Compound, Symmetry, Functional, Result
Cs2KAgF6, Fm-3m, DFT (r2SCAN), zz component of the Cs electric-field-gradient tensor in its principal axis system 0.00 ×10²¹ V/m²; zz component of the K electric-field-gradient tensor in its principal axis system 0.017 ×10²¹ V/m²; electric field gradient asymmetry η at the potassium nucleus 0.00; absolute value of eQV_zz/h at the potassium nucleus 0.025 MHz; highest-frequency K NQR line 0.013 MHz; zz component of the Ag electric-field-gradient tensor in its principal axis system 0.00 ×10²¹ V/m²
CaPdZn, Pnma, DFT (r2SCAN), zz component of the Ca electric-field-gradient tensor in its principal axis system 0.80 ×10²¹ V/m²; electric field gradient asymmetry η at the calcium nucleus 0.28; absolute value of eQV_zz/h at the calcium nucleus 0.785 MHz; highest-frequency Ca NQR line 0.167 MHz; zz component of the Pd electric-field-gradient tensor in its principal axis system 4.99 ×10²¹ V/m²; electric field gradient asymmetry η at the palladium nucleus 0.66
Ba2Si2O5(OH)2·H2O, Fdd2, DFT (r2SCAN), zz component of the Ba electric-field-gradient tensor in its principal axis system 9.32 ×10²¹ V/m²; electric field gradient asymmetry η at the barium nucleus 0.58; absolute value of eQV_zz/h at the barium nucleus 53.2 MHz; highest-frequency Ba NQR line 28.1 MHz; zz component of the Si electric-field-gradient tensor in its principal axis system -3.80 ×10²¹ V/m²; electric field gradient asymmetry η at the silicon nucleus 0.59
AgPt(SO4)2, C2/m, DFT (r2SCAN), zz component of the Ag electric-field-gradient tensor in its principal axis system 4.67 ×10²¹ V/m²; electric field gradient asymmetry η at the silver nucleus 0.65; zz component of the S electric-field-gradient tensor in its principal axis system -3.82 ×10²¹ V/m²; electric field gradient asymmetry η at the sulfur nucleus 0.41; absolute value of eQV_zz/h at the sulfur nucleus 6.41 MHz; highest-frequency S NQR line 3.29 MHz